monoclinic CsNbWO$_6$ (space group No. 9) by DD-r²SCANH with spin-orbit coupling → DD-r2SCANH minimum direct gap minus fundamental gap 0.22 eV
trigonal ZnIn$_2$SeS$_2$ (space group No. 156) by HSE06 → calculated smallest direct gap 0.80 eV
trigonal MgAs$_2$O$_6$ (space group No. 162), temperature: 300 by Boltzmann equation in PET-MAD (on a structure that the potential relaxed and DFT didn't) → isotropic average of the lattice thermal conductivity κ$_l$ at 300 K from MLP-based BTE calculations 18.50 W/m-K, largest principal value of the lattice thermal conductivity tensor at 300 K (machine learning interatomic potential, phonon BTE) 23.20 W/m-K, lowest directional lattice thermal conductivity at 300 K from the Boltzmann transport equation with a machine-learning interatomic potential 9.10 W/m-K, highest-to-lowest directional ratio of lattice thermal conductivity κ$_l$ at 300 K obtained by solving the BTE with a machine learning potential (MLP) 2.54, isotopically pure mean κ$_L$ at 300 K (MLIP, BTE) 18.70 W/m-K, average phonon broadening relative to mode frequency at 300 K from the BTE with a machine-learning force field 0.9 %
orthorhombic CuBeF$_4$ (space group No. 62) by r²SCAN+rVV10 → volume 10.9 Å3/atom